Calculated properties

Formula  Space group  Method  Remark  Semilocal-DFT surface bandgap [eV]
PrLuSe3  No. 62  a search for surface states (r2SCAN+rVV10)  may differ on a face or cut of like energy; 4f levels left out  1.91
Zn8Te7S  No. 216  a search for surface states (r2SCAN+rVV10)  -  1.17
HgCd2Te3  Cc  a search for surface states (r2SCAN+rVV10)  may differ on a face or cut of like energy  0.60
BiMg2O4  No. 17  a search for surface states (r2SCAN)  -  0.66
Mg2GeSiN4  Pmn21  a search for surface states (r2SCAN)  -  2.46
Cu2CdGeTe2S2  No. 42  a search for surface states (r2SCAN+rVV10)  may differ on a face or cut of like energy; a narrow gap among heavy atoms, without spin-orbit coupling  0.25
CuAu-I-type Ga2SbAs  -  a search for surface states (r2SCAN+rVV10)  may differ on a face or cut of like energy  0.30
cubic PbZrO3  Pm-3m  a search for surface states (r2SCAN)  a learned potential puts a cut that couldn't be used 0.29 J/m² lower; the crystal distorts in a learned potential  2.30
CuHgInTe3  No. 8  a search for surface states (r2SCAN, from the crystal's gap and with no slab)  with no slab calculated  0.00
chalcopyrite cadmium silicon arsenide  -  a search for surface states (r2SCAN+rVV10)  may differ on a face or cut of like energy  0.84
mullite-type Bi2Al4O9  -  a search for surface states (r2SCAN)  may differ on a face or cut of like energy  3.41
calcium pyrovanadate (Ca2V2O7)  No. 2  a search for surface states (r2SCAN)  may differ on a face or cut of like energy  3.04
ScGaO3  No. 185  a search for surface states (r2SCAN)  -  3.65
Cu2Ga2Te3Se  C2  a search for surface states (r2SCAN+rVV10)  may differ on a face or cut of like energy  0.69
cubic spinel zinc indate  -  a search for surface states (r2SCAN)  -  1.64
In7GaSb8  No. 216  a search for surface states (r2SCAN+rVV10, from the crystal's gap and with no slab)  with no slab calculated  0.00
chalcopyrite zinc tin phosphide  No. 122  a search for surface states (r2SCAN)  may differ on a face or cut of like energy  0.85
AgZn2InTe4  I-42m  a search for surface states (r2SCAN+rVV10)  may differ on a face or cut of like energy  1.03
Ca2GeO4  Pnma  a search for surface states (r2SCAN)  -  3.82
GaAlAsP  No. 160  a search for surface states (r2SCAN)  may differ on a face or cut of like energy  1.34
InAl2P3  No. 9  a search for surface states (r2SCAN)  may differ on a face or cut of like energy  1.62
CdSb2O6  No. 162  a search for surface states (r2SCAN)  -  2.29
Sn6SiO8  No. 216  a search for surface states (r2SCAN)  the crystal distorts in a learned potential  1.58
Sc6TeO12  R-3  a search for surface states (r2SCAN)  -  3.89
wurtzite-stannite Cu2MgSiSe4  -  a search for surface states (r2SCAN)  -  1.33
monoclinic lanthanum niobate  -  a search for surface states (r2SCAN)  -  4.30
Ba2Sc2O5  No. 46  a search for surface states (r2SCAN)  -  2.40
CaSn(BO3)2  R-3  a search for surface states (r2SCAN)  may differ on a face or cut of like energy  4.20
Sr2P2Se6  P21/c  a search for surface states (r2SCAN+rVV10)  may differ on a face or cut of like energy  2.44
Ga4SnSb2Te  No. 121  a search for surface states (r2SCAN)  may differ on a face or cut of like energy; a narrow gap among heavy atoms, without spin-orbit coupling  0.34
chalcopyrite zinc silicon phosphide  -  a search for surface states (r2SCAN+rVV10)  may differ on a face or cut of like energy  0.97
Cd3BeSe4  No. 121  a search for surface states (r2SCAN)  may differ on a face or cut of like energy  1.59